A sheet of iron oxychloride was studied in PBE (remark: not the ground state), where its density of states within about 0.2 eV of the Fermi level equals 0.933 states/eV per atom, its spin polarisation near the Fermi level equals -46.53 % and its largest spin moment on one atom equals 3.396 μB. Within PBE+D2, NiPTe$_{3}$ (#12) is found to have a density of states within about 0.2 eV of the Fermi level of 0.644 states/eV per atom.